formula  system  theory  remark  energy released on adsorbing a free atom from vacuum (positive if exothermic) [eV]
a single Fe adatom on Ru(0001), with a quarter layer of O in hcp hollows (2×2)  including any reaction with the surface  RPBE  the same calculation in r2SCAN+rVV10 missed its lab check; it reacts with the surface, and a lower structure may well be missing  2.96
a single Nb adatom on Mo(110)  unreacted with the surface  r2SCAN+rVV10  this method missed its lab check  6.01